First-principles data

According to harmonic transition-state theory on RPBE//rev-vdW-DF2, SiHN(CH3)2* → N(CH3)2* + SiH* on Co/Si-terminated CoSi(100) has a log10 of the rate constant of the forward reaction in s⁻¹ at 200 °C of 4.7, a log10 of the rate constant of the forward reaction in s⁻¹ at 300 °C of 6.3, a log10 of the rate constant of the forward reaction in s⁻¹ at 400 °C of 7.3 and a log10 of the reverse rate coefficient in s⁻¹ per surface site at 300 °C, for unit coverages of the reacting species of 6.4.

At the r2SCAN+rVV10 level, a single Mo adatom on Co(0001) with Ru in a quarter of its top layer (remark: not checked against measurements; the added element's arrangement is assumed) shows a lowest hopping diffusion barrier of 0.286 eV.

At the r2SCAN+rVV10 with HSE06 band edges level, a substitutional copper impurity at the cadmium site (Cu_{Cd}) in cubic cadmium telluride (remark: a further charge may be stable; this method missed its lab check) shows a highest stable charge state of 0.00 e and a lowest stable net charge of -1 e.

According to scalar-relativistic CCSD(T), a neutral Sc atom interacting with a neutral Te atom in vacuum (lowest electronic state found, relative to the separate atoms) (remark: not checked against measurements) has an E_int at R = 2.2 Å of -2.263 eV.

At the r2SCAN-D4//PBE0-D3(BJ) level, the gas-phase reaction Ga(iBu)3 → Ga(iBu)2 + iBu (remark: not checked against measurements) shows a reaction enthalpy for bond cleavage at 298 K of 276.9 kJ/mol.

According to ωB97X-D3(BJ), gaseous YO⁻ (singlet, anion of: yttrium monoxide) has a zero-point vibrational energy of 0.051 eV and an ω_harm of 823 cm-1.

According to HSE06-D3(BJ)//r2SCAN+rVV10, the etch step (*Si)2SiCl2 + Cl2(g) → (*Si)SiCl3 + *SiCl (Cl2 breaking the Si-Si back bond; once the site has reacted with 1 Cl2) on Si(111), with one Cl on each top Si atom (1.15 nm² cell) (remark: not checked against measurements; a ligand bridges two atoms, which the equation doesn't show; an adsorbed atom starts beneath the surface; includes the strain of a crowded layer; other bonds change too) has a reaction energy relative to the separated reactants of -0.50 eV.

At the scalar-relativistic CCSD(T) level, a neutral Mo atom interacting with a neutral Hf atom in vacuum (lowest electronic state found, relative to the separate atoms) (remark: not checked against measurements; lacks spin-orbit coupling, which matters here; less sure, as one determinant describes the pair poorly) shows an E_int at R = 1.8 Å of 0.100 eV and an E_int at R = 2.2 Å of -2.415 eV.

According to rev-vdW-DF2, the reaction Zr(N(CH3)2)2* + H* → Zr(N(CH3)2)* + HN(CH3)2* on Si-terminated ZrSi2(021) (axes c < a < b) (remark: this method puts whole depositions too far uphill) has a reaction energy with each species adsorbed separately of 0.49 eV.

According to PBEsol (partly with r2SCAN force constants) + T-matrix and Boltzmann transport, a substitutional magnesium impurity at the gallium site (Mg_{Ga}) in zinc-blende gallium antimonide [F-43m] (charge -1, no free-carrier scattering, 1e20 defects/cm³) (remark: the same calculation in r2SCAN missed its lab check on dopants that give free carriers; the defect's scattering is probably a little low; the host's gap nearly or wholly closes in this functional) has a phononic thermal conductivity k_ph at 200 K of 24.2 W/(m·K), a phononic thermal conductivity k_ph at 400 K of 13.2 W/(m·K) and a phononic thermal conductivity k_ph at 600 K of 8.88 W/(m·K).

At the rev-vdW-DF2 level, the reaction NiCl* + H* → Ni* + HCl* on Ni-terminated δ-Ni2Si(100) (axes b < a < c) (remark: this method missed its lab check; the saddle is mainly another motion than the bond's breaking) shows a barrier height from the separately adsorbed reactants of 1.29 eV.

At the r2SCAN+rVV10 level, the clean Mo(110) surface after uptake of 10.7 S atoms/nm² (0.84 nm² cell) (remark: this method missed its lab check on level shifts) shows a work function of 5.25 eV and a change in surface work function compared with the surface before modification of 0.59 eV.